DFT results

Formula & System & Functional & Remark & Result \\
\hline
reaction Ru(cod)(CO)3* → Ru(cyclo[CCH2CH2CHCHCH2CH2CH])(CO)3* + H* on Ru(0001) precovered with 7.5 NH per nm² & 1.59 nm² cell, cod: 1,5-cyclooctadiene & harmonic transition-state theory on rev-vdW-DF2 & this method missed its lab check on clean surfaces' barriers; it may split as it lands; the layer has a lower arrangement that the search missed; the barrier may be too high, as the path starts above the reactants' lowest state; the saddle has no imaginary mode on a rigid slab; may be too fast, as any rise to the separated fragments isn't counted & log10 of the forward rate coefficient in s⁻¹ at 200 °C 3.4; log10 of the forward rate coefficient in s⁻¹ at 300 °C 5.1; log10 of the forward rate coefficient in s⁻¹ at 400 °C 6.2 \\
*CH3F → *CH3 + *F over Rh(100) & - & harmonic transition-state theory on optB88-vdW//rev-vdW-DF2 & the same calculation in rev-vdW-DF2 missed its lab check on barriers; a lower path, on which other bonds change too, may exist & log10 of the forward rate coefficient in s⁻¹ at 200 °C -0.3; log10 of the forward rate coefficient in s⁻¹ at 300 °C 2.0; log10 of the forward rate coefficient in s⁻¹ at 400 °C 3.6; base-10 logarithm of the per-site reverse rate constant in s⁻¹ at 300 °C and unit coverages -3.5; log10 γ at 300 °C, γ = reaction probability per gas-surface collision -9.8 \\
reaction IrCp(CO)2* + O* → Ir(CO)2* + cyclo[CH(O)CHCHCHCH]* on Ir(211) precovered with 7.7 O per nm² & A = 1.82 nm² & harmonic transition-state theory on r2SCAN+rVV10//rev-vdW-DF2 & the same calculation in rev-vdW-DF2 missed its lab check on clean surfaces' barriers; an adsorbed state may be short-lived; a lower path, on which other bonds change too, may exist; only an estimate, as no saddle converged; may be too fast, as any rise to the separated fragments isn't counted & log10 of the forward rate coefficient in s⁻¹ per surface site at 200 °C, for unit coverages of the reactants -13.4; log10 of the forward rate coefficient in s⁻¹ per surface site at 300 °C, for unit coverages of the reactants -8.7; log10 of the forward rate coefficient in s⁻¹ per surface site at 400 °C, for unit coverages of the reactants -5.4 \\
the reaction Ni(CH2CHCH2)2* → Ni(CH2CHCH2)* + CH2CHCH2* on Al/Ni-terminated NiAl(110) precovered with 6.4 CH3 per nm² & 0.94 nm² cell & harmonic transition-state theory on optB88-vdW//rev-vdW-DF2 & the same calculation in rev-vdW-DF2 missed its lab check on clean surfaces' barriers; the barrier may be far too high, as the path may not begin at the reactant's lowest pose; the layer rearranges into a higher form than its reference, and a lower one may exist; may be too fast, as any rise to the separated fragments isn't counted & log10 of the forward rate coefficient in s⁻¹ at 200 °C -1.4; log10 of the forward rate coefficient in s⁻¹ at 300 °C 0.9; log10 of the forward rate coefficient in s⁻¹ at 400 °C 2.6; log10 γ (reaction probability per gas-phase collision with the surface, no blocking by the layer, 300 °C) -8.8 \\